DFT results

1. Ca2MgAu3Al4 (space group P-4m2, No. 115): r2SCAN calcium electric field gradient (Vzz) 1.66 ×10²¹ V/m², asymmetry parameter η of the Ca EFG tensor 0.28, Ca quadrupolar coupling constant CQ (absolute value) 1.64 MHz, highest NQR transition frequency for Ca 0.349 MHz, magnesium electric field gradient (Vzz) -0.68 ×10²¹ V/m², asymmetry parameter η of the Mg EFG tensor 0.00
2. Sc3NiPt2 (space group P4/mmm, No. 123): r2SCAN wavelength of the dip in R(λ) 410 nm, dip reflectivity R_dip 26 %
3. VNiAl (space group Cmcm): r2SCAN free-carrier plasma energy without interband screening 3.56 eV, minimum Drude plasma frequency over polarization directions 3.07 eV, first (lowest) plasmon energy 17.63 eV, solar absorptance αs (opaque) 43 %, daylight transmission at 10 nm thickness 21 %, spectral extent of optical hyperbolicity 0.00 eV
4. RbKLiI3 (space group C2/m, No. 12): r2SCAN+rVV10 rubidium electric field gradient (Vzz) -0.39 ×10²¹ V/m², asymmetry parameter η of the Rb EFG tensor 0.77, Rb quadrupolar coupling constant CQ (absolute value) 1.26 MHz, highest NQR transition frequency for Rb 0.689 MHz, potassium electric field gradient (Vzz) 0.24 ×10²¹ V/m², asymmetry parameter η of the K EFG tensor 0.97
5. Sc2NiPt (space group Amm2, No. 38): r2SCAN abs. cross section per particle volume (small sphere in water, 400–700 nm) 17 μm²/μm³, abs. cross section per particle volume (small sphere in water, 700–1350 nm) 5.5 μm²/μm³
6. CaIrSi2 (space group Cmcm, No. 63): r2SCAN calcium electric field gradient (Vzz) 1.96 ×10²¹ V/m², asymmetry parameter η of the Ca EFG tensor 0.11, Ca quadrupolar coupling constant CQ (absolute value) 1.94 MHz, highest NQR transition frequency for Ca 0.414 MHz
7. SrCu2Sb2O4Se2 (space group I4/mmm, No. 139): r2SCAN+rVV10 oxygen electric field gradient (Vzz) -10.8 ×10²¹ V/m², asymmetry parameter η of the O EFG tensor 0.98, O quadrupolar coupling constant CQ (absolute value) 6.70 MHz, highest NQR transition frequency for O 1.78 MHz, selenium electric field gradient (Vzz) -11.6 ×10²¹ V/m², asymmetry parameter η of the Se EFG tensor 0.00
8. Y5Te4Se (space group I4/mmm, No. 139): r2SCAN+rVV10 elastic tensor component C11 110 GPa, elastic tensor component C12 66.9 GPa, elastic tensor component C13 39.5 GPa, elastic tensor component C33 94.3 GPa, elastic tensor component C44 16.7 GPa, elastic tensor component C66 80.5 GPa
9. Ti2Nb5Mo4 (space group C2/m, No. 12): r2SCAN interband contribution to ε2 at 3 eV 19, interband contribution to ε2 at 5 eV 17
10. La6NiZn5 (space group Immm): r2SCAN interband contribution to ε2 at 0.5 eV 84, interband contribution to ε2 at 0.75 eV 40, interband contribution to ε2 at 1 eV 29, interband contribution to ε2 at 1.25 eV 29, interband contribution to ε2 at 1.5 eV 25, interband contribution to ε2 at 2 eV 21
11. KLi2CeI6 (space group R3): HSE06 calculated smallest valence-to-conduction band separation at the same k-point 4.17 eV
12. Hf2CrMn3 (space group R-3m): r2SCAN E_form -0.14 eV atom⁻¹